{"formula": "cubic CdRh2In intermetallic", "sg": "Fm-3m", "xc": "HSE06", "remark": "without LO-TO splitting", "highest Γ-point phonon frequency [cm⁻¹]": 190}